DFT results

Ga2CaTe4 in #66 was studied in r²SCAN+rVV10, where its formation energy per atom equals -0.80 eV per atom.
MgY2S3 in #164 was studied in r2SCAN, where its formation energy per atom equals -2.03 eV per atom.
Within r2SCAN, Ti4CoNi in F-43m is found to have a formation energy per atom of -0.26 eV per atom.
PdRb2I6 in #225 was studied in r²SCAN+rVV10, where its formation energy per atom equals -0.88 eV per atom.
Within r2SCAN, GaRh5Nb4 in #47 is found to have a formation energy per atom of -0.49 eV per atom.
Within r2SCAN, Bi2InMg9 in #123 is found to have a formation energy per atom of -0.12 eV per atom.
PuCrCsO6 in #74 was studied in r²SCAN+U, where its formation energy per atom equals -2.18 eV per atom.
Within r²SCAN+U, UInRbBr6 in #163 is found to have a formation energy per atom of -1.53 eV per atom.